Calculated properties

Compound & Symmetry & System & Theory & Remark & Result \\
\hline
bare amorphous Al2O3 & - & Cl atom (bonded to Si) of intact adsorbed SiH2Cl2, coverage 0.90 per nm² & r2SCAN ΔSCF on r2SCAN+rVV10 geometries & not checked against measurements; one small patch, and a learned potential made the glass; at best metastable, as a reacted form is lower & core-level Cl 2p3/2 binding-energy shift (relative to Cl bonded to Si in gaseous SiH2Cl2) -0.02 eV; initial-state part of the Cl 2p3/2 shift (relative to Cl bonded to Si in gaseous SiH2Cl2) 0.75 eV; final-state (screening) part of the Cl 2p3/2 shift (relative to Cl bonded to Si in gaseous SiH2Cl2) -0.77 eV \\
the reactant complex of the gas-phase ligand exchange MoCl5 + Al(N(CH3)2)3 → Mo(N(CH3)2)Cl4 + Al(N(CH3)2)2Cl & - & doublet & ωB97M-V//ωB97X-D3(BJ) & not checked against measurements & enthalpy at 298 K relative to the separated reactants -32.9 kJ/mol \\
gaseous acac & - & name: the neutral radical of the acetylacetonato ligand & G0W0@ωB97X-D3(BJ)//ωB97X-D3(BJ) & not checked against measurements & binding energy of occupied level 7 (counted from the highest, with levels of like energy grouped) 13.1 eV; binding energy of occupied level 8 (counted from the highest, with levels of like energy grouped) 13.5 eV; binding energy of occupied level 9 (counted from the highest, with levels of like energy grouped) 13.7 eV; binding energy of occupied level 10 (counted from the highest, with levels of like energy grouped) 13.9 eV; binding energy of occupied level 11 (counted from the highest, with levels of like energy grouped) 14.5 eV; binding energy of occupied level 12 (counted from the highest, with levels of like energy grouped) 14.9 eV \\
amorphous InZnO_x (In/Zn = 1/3) & - & Zn atom (bonded to 4 O; 2.49 Å from the defect) at interstitial H (charge +1; as a hydroxyl; nearest metals Zn at 2.3 Å, Zn at 2.5 Å, Zn at 2.5 Å, Zn at 2.5 Å and In at 2.6 Å) & LAK on r2SCAN geometries & such values missed their lab check; a learned potential made the glass & quadrupole coupling C_Q of ⁶⁷Zn -15.7 MHz \\
MgO & Fm-3m & N on O's site next to N on O's site, charge +4, C2v symmetry, local vibrational mode: the only one, mainly a stretch of N-N & HSE06 at r2SCAN's lattice & its lab check passed, but had no case like this & harmonic wavenumber 2303 cm-1 \\
the intermediate in the aqueous cleavage of the In-O bond of In(OH)2(H2O)-OIn(OH)2(H2O) (a cluster model of In2O3) by Cl⁻ & - & 3 further explicit waters, etchant at 1 mol/L, a path on which the metal first binds the new group; at this point: with the bond whole and a new group other than water on the metal & ωB97M-V/SMD//B3LYP-D4 & - & In-O Wiberg bond order (bond to the leaving group) 0.34 \\
surface step Ru(chd)(CO)$_3$* → Ru(CO)$_3$* + chd* on the Ru(10$\bar{1}$5) surface & - & chd: 1,3-cyclohexadiene & rev-vdW-DF2 & this method puts whole depositions too far uphill & reaction energy (each species adsorbed separately) -1.34 eV \\
unmodified AlN (10$\bar{1}$0) surface & - & ordered monolayer of the phosphonic acid C18H39O3P (R-PO(OH)2 → RPO3H* + H*, R = octadecyl, H* on a surface anion) & BEEF-vdW on rev-vdW-DF2 geometries & not checked against measurements; a small difference, which magnifies errors; at one density or more, protons moved, so the layer isn't quite the equation's product; at one density or more, the molecules pull a cation off the surface, and may etch it & reaction energy per added molecule (on going from 3.24 to 4.32 per nm², negative if favourable) -3.4 eV \\
ordered Mg$_{0.75}$Cd$_{0.25}$Te & P$\bar{4}$3m & Mo$_{\mathrm{Mg}}$, ordered alloy & r2SCAN+rVV10 with HSE06 band edges & a further charge may be stable & highest stable charge 2 e; lowest stable charge -1 e \\
amorphous In-Ga-Zn oxide (In:Ga:Zn = 2:1:2) & - & In atom (bonded to 5 O and 1 H; to 6 O without the defect; 1.97 Å from the defect) at an O vacancy holding one H (charge +1; as H on metal; the missing O was bonded to 2 In and 1 Zn; nearest metals In at 2.0 Å, Zn at 2.1 Å, In at 2.1 Å, Zn at 2.9 Å and Ga at 3.6 Å) & r2SCAN & not checked against measurements; a learned potential made the glass; without the cell's charged background, about 0.2 eV higher per unit of positive charge; with the core hole its sign may differ & initial-state In 1s binding-energy shift (relative to its element's mean in the defect-free film) 0.17 eV; initial-state In 1s binding-energy shift (relative to the same atom without the defect) 0.74 eV \\
amorphous 1:3:2 indium-gallium-zinc oxide & - & Ga atom (bonded to 4 O; 3.42 Å from the defect) at an O vacancy holding two H (charge +2; as one H on metal and a hydroxyl; the missing O was bonded to 2 Ga and 2 Zn; nearest metals Zn at 1.5 Å, Ga at 1.9 Å, Zn at 2.2 Å, Ga at 2.3 Å and Ga at 3.3 Å) & r2SCAN & not checked against measurements; a learned potential made the glass; without the cell's charged background, about 0.2 eV higher per unit of positive charge; with the core hole its sign may differ & initial-state Ga 1s binding-energy shift (relative to its element's mean in the defect-free film) 0.15 eV; initial-state Ga 1s binding-energy shift (relative to the same atom without the defect) 0.04 eV \\
amorphous GaZnO_x (Ga/Zn = 2/1) & - & O atom (bonded to 2 Ga and 1 Zn; 2.71 Å from the defect) at interstitial H (charge -1; as H on metal; nearest metals Ga at 1.5 Å, Ga at 2.6 Å, Ga at 2.8 Å, Ga at 3.1 Å and Zn at 3.1 Å) & r2SCAN & not checked against measurements; a learned potential made the glass; usually not the lowest form at this charge; includes a lasting rearrangement of the glass; without the cell's charged background, about 0.2 eV higher per unit of positive charge; with the core hole its sign may differ & initial-state O 1s binding-energy shift (relative to its element's mean in the defect-free film) -0.04 eV; initial-state O 1s binding-energy shift (relative to the same atom without the defect) -0.06 eV \\